DFT results

hydroxylated α-Al2O3(0001) with 15.3 bridging OH/nm², reaction Ru(chd)(CO)3 → Ru(chd)(CO)2* + CO (neutral ligand's displacement; chd = 1,3-cyclohexadiene), slab model with a 1.37 nm² lateral cell
functional: r²SCAN+rVV10
bond distance of the new Ru-O bond in the product state: 2.27 Å